magnesium hafnium oxide (Mg2HfO4) (C2/m, no. 12), (100) slab, 21.1 Å thick by rev-vdW-DF2 => VBM depth below vacuum 6.51 eV